{"compound": "Tl2PbHgCl4", "space_group": "C2/m", "method": "r2SCAN+rVV10", "electron band mass [m₀]": 0.39}
{"compound": "TiPtSi", "space_group": "#216", "method": "r²SCAN", "electron band mass [m₀]": 0.59}
{"compound": "CeVF6", "space_group": "#12", "method": "r2SCAN+U", "electron band mass [m₀]": 12.00}
{"compound": "LiScPaSe4", "space_group": "#74", "method": "r2SCAN+rVV10", "electron band mass [m₀]": 0.97}
{"compound": "C16H11CdIN2O", "space_group": "P-1", "method": "r2SCAN+rVV10", "electron band mass [m₀]": 2.40}
{"compound": "CsBaSb", "space_group": "#194", "method": "r2SCAN+rVV10", "electron band mass [m₀]": 0.31}
{"compound": "Na2Ag2CdCl6", "space_group": "#12", "method": "r²SCAN", "electron band mass [m₀]": 0.41}
{"compound": "C11H10ClN3O", "space_group": "#2", "method": "r2SCAN+rVV10", "electron band mass [m₀]": 5.40}
{"compound": "cesium hexafluoroaluminate", "space_group": "#148", "method": "r²SCAN", "electron band mass [m₀]": 0.45}
{"compound": "Cs2KAsBr6", "space_group": "Fm-3m", "method": "r2SCAN+rVV10", "electron band mass [m₀]": 0.57}
{"compound": "Ca2GdRuO6", "space_group": "#7", "method": "r²SCAN", "electron band mass [m₀]": 2.50}
{"compound": "TaOI2Br", "space_group": "#12", "method": "r2SCAN+rVV10", "electron band mass [m₀]": 4.90}
{"compound": "C10H11NTe", "space_group": "#2", "method": "r2SCAN+rVV10", "electron band mass [m₀]": 3.90}
{"compound": "CoFe2(PO4)3", "space_group": "#167", "method": "r2SCAN+U", "electron band mass [m₀]": 16.00}
{"compound": "Rb5AuSb2", "space_group": "#166", "method": "r2SCAN+rVV10", "electron band mass [m₀]": 0.23}
{"compound": "GdBi3V4O16", "space_group": "C222", "method": "r²SCAN", "electron band mass [m₀]": 2.20}